Calculated properties

[rev-vdW-DF2] clean Si(001)-2×1, band of the rock of SiH3 bonded to Si (2 modes per cell) at the reacting site after the step Si2H6(g) → Si2H5* + H* (at neighbouring atoms of two dimers in one row (bare Si and bare Ge)), 2.4 nm² cell (remark: the product may have lower forms): ω_harm (intensity-weighted mean) = 475 cm-1